We ran DFT-HSE06 on an I dopant on a Br site ($\mathrm{I_{Br}}$) in Rb$_{2}$SeBr$_{4}$ in I4/mmm (1 of 16 replaced) and found that its theoretical largest spacing between adjacent energy levels near the Fermi level is 2.848 eV and its theoretical E$_{LUMO}$ − E$_{HOMO}$ is 2.848 eV. We ran HSEsol on a neutral Te vacancy defect ($\mathrm{Vac_{Te}}$) (6-fold site) in ZnCaBaTe$_{3}$ in Cmcm (supercell of 36 atoms) and found that its theoretical largest spacing between adjacent energy levels near the Fermi level is 1.998 eV and its theoretical E$_{LUMO}$ − E$_{HOMO}$ is 1.998 eV.